{"compound": "Ba2K2AsP", "space_group": "#115", "method": "r2SCAN", "formation energy [eV per atom]": -0.93}
{"compound": "Ga2Zn2Pt2Ag", "space_group": "#166", "method": "SCAN", "remark": "doubtful: it includes the strain energy of another functional's geometry", "formation energy [eV per atom]": -0.49}
{"compound": "Ta6CN2", "space_group": "#149", "method": "BEEF-vdW", "formation energy [eV per atom]": -0.79}
{"compound": "VCu2LiSe4", "space_group": "#111", "method": "r2SCAN+SOC", "formation energy [eV per atom]": -0.76}
{"compound": "Cu4PtRuMg2", "space_group": "#139", "method": "MS2", "remark": "doubtful: it includes the strain energy of another functional's geometry", "formation energy [eV per atom]": -0.09}
{"compound": "Hf3SiC", "space_group": "#63", "method": "SCAN+rVV10", "remark": "doubtful: it includes the strain energy of another functional's geometry", "formation energy [eV per atom]": -0.86}
{"compound": "Zr2CN", "space_group": "#59", "method": "r2SCAN+SOC", "formation energy [eV per atom]": -1.56}
{"compound": "Zn2Be", "space_group": "#139", "method": "PBEsol", "formation energy [eV per atom]": 0.14}
{"compound": "CdBr3", "space_group": "C2", "method": "PET-MAD-S 1.6 (machine-learned potential)", "remark": "doubtful: it relaxed to a cell whose proportions differ from the given one's by over 8%", "formation energy [eV per atom]": -0.87}
{"compound": "YCu4In", "space_group": "F-43m", "method": "PBEsol", "formation energy [eV per atom]": -0.30}
{"compound": "AlZn2AgO4", "space_group": "#121", "method": "TPSS", "remark": "doubtful: it includes the strain energy of another functional's geometry", "formation energy [eV per atom]": -1.63}
{"compound": "Ga2Ag2SSe3", "space_group": "#5", "method": "PBEsol", "formation energy [eV per atom]": -0.44}